DFT results

Formula	Space group	System	Method	Remark	Result
Y4As3	R-3m	-	r2SCAN+D4	-	exfoliation energy 106.8 meV/Å²; exfoliation energy without the dispersion term 97.83 meV/Å²
VBe16Sn7Ge8As32	P-4	-	DFT (r2SCAN)	-	formation energy -0.2 eV per atom
La4Au2O	Fd-3m	-	r2SCAN+rVV10	-	formation energy -1.4 eV per atom
In2GeSe	I-42d	-	HSEsol	-	computed least direct gap 0.46 eV; computed band gap with spin-orbit coupling 0.36 eV; density 5.52 g/cm³; energy above competing phases 28 meV/atom
La3VO6	Cmc21	-	r2SCAN, with HSE06's ε∞	-	static dielectric constant 20
Co3InSnS2	R-3m	(10-17) surface, no spin	r2SCAN+rVV10	may be polar	surface energy 1.5 J/m²
Zn2SiS4	I-42m	-	G0W0 with the Wannier-Mott model (from r2SCAN)	with the binding by the Wannier-Mott model	energy of the lowest direct exciton by G0W0 and the Bethe-Salpeter equation 4.75 eV
Cu2CdSiSe3S	Cm	(001)-oriented surface	r2SCAN+rVV10	-	semilocal electron affinity 3.86 eV; semilocal ionisation energy 4.92 eV
Mg15CdB144N16	R3m	-	DFT (r2SCAN)	-	magnetic moment 0.0 μB per atom
In2GeSiSe6	P31m	-	G0W0 with spin-orbit coupling	-	computed band gap 1.7 eV
Pb7PtZr8O24	P1	-	B3LYP	-	density 7.77 g/cm³; energy above competing phases 97 meV/atom
Zr4Fe2N	Fd-3m	-	DFT (r2SCAN)	-	volume 16 Å³ per atom